First-principles data

According to HSE06, ZrInSb2(010) (Amm2) (4.0-Å-thick slab) (remark: doubtful: it includes the strain energy of another functional's geometry) has an E_surf of 0.8 J m-2. At the PBEsol level, ScPd7Ge2(100) (I4/mmm) (6.0-Å-thick slab) shows an E_surf of 1.6 J m-2. At the PBEsol level, the (001) surface of Mg4CuGa (C2/c) (9.5 Å film) shows an E_surf of 0.9 J m-2. At the PBEsol level, ScZr3In3(0001) (P6_3/m) (7.3-Å-thick slab) shows an E_surf of 1.3 J m-2. At the HSE06 level, Y4CTe2(001) (C2/m) (7.3-Å-thick slab) (remark: doubtful: it includes the strain energy of another functional's geometry) shows an E_surf of 0.5 J m-2. According to r²SCAN+SOC, ScZrGa4(010) (Imm2) (6.6-Å-thick slab) (remark: doubtful: it includes the strain energy of another functional's geometry) has an E_surf of 1.6 J m-2. According to r²SCAN+SOC, Ir2AuZn3(110) (P4/mmm) (8.7-Å-thick slab) (remark: doubtful: it includes the strain energy of another functional's geometry) has an E_surf of 1.6 J m-2. At the PBEsol+D3 level, KCuS(001) (Pnma) (9.3-Å-thick slab) (remark: doubtful: it includes the strain energy of another functional's geometry) shows an E_surf of 0.5 J m-2. According to PBEsol, ZrInTe(100) (I4/mmm) (8.0-Å-thick slab) has an E_surf of 1.1 J m-2. At the HSE06 level, MnNi2Ga3(110) (P4/mmm) (5.8-Å-thick slab) (remark: doubtful: it includes the strain energy of another functional's geometry) shows an E_surf of 1.1 J m-2. According to MACE-MPA-0 (machine-learned potential), La2Ni2Zn(100) (Immm) (4.3-Å-thick slab) has an E_surf of 0.8 J m-2. At the HSE06 level, Y4PtZn2Al(11-20) (R-3m) (7.5-Å-thick slab) (remark: doubtful: it includes the strain energy of another functional's geometry) shows an E_surf of 1.1 J m-2. At the HISS level, SrLa7(100) (Immm) (9.2-Å-thick slab) (remark: doubtful: it includes the strain energy of another functional's geometry) shows an E_surf of 0.7 J m-2. At the HISS level, ScPd4Au3(100) (I4/mmm) (6.1-Å-thick slab) (remark: doubtful: it includes the strain energy of another functional's geometry) shows an E_surf of 1.4 J m-2. At the HSE06 level, SrCd2Ge2(100) (I4/mmm) (8.9-Å-thick slab) (remark: doubtful: it includes the strain energy of another functional's geometry) shows an E_surf of 0.7 J m-2. According to r²SCAN+SOC, cesium tetrafluoroarsenite(100) (C2) (19.0-Å-thick slab) (remark: doubtful: it includes the strain energy of another functional's geometry) has an E_surf of 0.1 J m-2. According to MS1, the (010) surface of TiCoP (Pnma) (7.0 Å film) (remark: doubtful: it includes the strain energy of another functional's geometry) has an E_surf of 2.8 J m-2. According to r2SCAN, TaW5(110) (C2/m) (12.0-Å-thick slab) has an E_surf of 4.0 J m-2. At the PET-OMat-S (machine-learned potential) level, Ca2MnN3(001) (P-1) (11.5-Å-thick slab) shows an E_surf of 1.0 J m-2. According to r2SCAN, TaV2Si6(001) (C222) (12.8-Å-thick slab) has an E_surf of 2.3 J m-2. According to MACE-MPA-0 (machine-learned potential), a (10-11) slab of geikielite (magnesium metatitanate) (R-3) (12.5-Å-thick slab) has an E_surf of 1.2 J m-2. According to MACE-MPA-0 (machine-learned potential), Zr4NiBi2(101) (I4/mcm) (4.6-Å-thick slab) has an E_surf of 1.2 J m-2. According to HSE06, SrAuSbSe3(010) (P2_1/m) (6.0-Å-thick slab) (remark: doubtful: it includes the strain energy of another functional's geometry) has an E_surf of 0.4 J m-2. At the SevenNet-l3i5+D3(BJ) (machine-learned potential) level, the (100) surface of Sc4GeO8 (C2/m) (10.1 Å film) shows an E_surf of 1.3 J m-2. According to PBEsol, Sc3Hf2NbN6(010) (C2/m) (9.4-Å-thick slab) has an E_surf of 3.1 J m-2. According to r2SCAN, the (001) surface of Li2O (Pnma) (5.8 Å film) has an E_surf of 0.6 J m-2. At the HSE06 level, BaSrZnP2(010) (Cmc2_1) (8.3-Å-thick slab) shows an E_surf of 0.7 J m-2. At the HSE06 level, RuRh3(100) (I4/mmm) (7.5-Å-thick slab) (remark: doubtful: it includes the strain energy of another functional's geometry) shows an E_surf of 3.0 J m-2. According to rVV10, AuCu2Zn(110) (Pmm2) (10.8-Å-thick slab) (remark: doubtful: it includes the strain energy of another functional's geometry) has an E_surf of 1.1 J m-2. According to PBEsol, MnAu3(0001) (P6_3/mmc) (4.7-Å-thick slab) (remark: not the ground state) has an E_surf of 1.0 J m-2. At the GAM level, Ni2AgCu5(110) (Pmm2) (8.3-Å-thick slab) (remark: doubtful: it includes the strain energy of another functional's geometry) shows an E_surf of 1.2 J m-2. At the MACE-MPA-0 (machine-learned potential) level, cementite-type Cr3C(001) (6.7-Å-thick slab) shows an E_surf of 3.3 J m-2.